Simulation summary

DFT-HSE06 predicts that Hf on La's site next to a vacancy of La in hexagonal La2O3 in P-3m1 (charge -3, spin 1/2, about C1 symmetry, nucleus: La with 7 O at 2.33 to 2.75 Å, 6.8 Å from the atom with the most spin) (remark: not fully relaxed; probably depends on the cell's size; the isotropic part lacks core polarization) has an A_iso(¹³⁹La) of 14.6 MHz and a ¹³⁹La dipolar hyperfine term A_dip (A∥ = A_iso + 2A_dip) of -0.28 MHz.
DFT-r2SCAN predicts that an N vacancy with added F near the interface of Al2O3 on GaN(0001) (1.5 Å into the GaN from interface 1, the Ga face, (0001), of GaN against Al2O3) (remark: one site in one model; a metastable level in HSE06; its depth differs with its charge; the same calculation in HSE06 missed its lab check) has an ε(+1/0) − E_VBM, GaN of 1.25 eV.
HSE06 on r2SCAN geometries predicts that an O atom (bonded to 2 Ga and 1 Zn; 3.56 Å from the defect) at interstitial H (charge -1; as a hydroxyl; nearest metals Ga at 2.4 Å, Zn at 2.4 Å, Zn at 2.5 Å, Ga at 3.0 Å and Ga at 3.4 Å) in amorphous Ga-Zn mixed oxide with a molar Ga-to-Zn ratio of 2:1 (remark: such values missed their lab check; a learned potential made the glass; metals trap two of the electrons; includes a lasting rearrangement of the glass) has a C_Q (e²qQ/h) of ¹⁷O of 3.93 MHz.
DFT-PBEsol predicts that the band of the C-H stretch of CH3 bonded to N (one mode per cell) at the reacting site after the step N-Hf(NH2)(NEtMe)2* + NH3 → N-Hf(NH2)2(NEtMe)* + HNEtMe (earlier: Hf(NEtMe)4 binds at N-H and loses NEtMe as HNEtMe, then NH3 replaces the grafted group's NEtMe with NH2, releasing HNEtMe) on β-Si3N4(0001) with 6.0 NH2 and 6.0 NH per nm² (1.5 nm² cell) (remark: such values missed their lab check in r2SCAN+rVV10; the product may have lower forms) has a harmonic vibrational wavenumber ν̃ of 2882 cm^-1.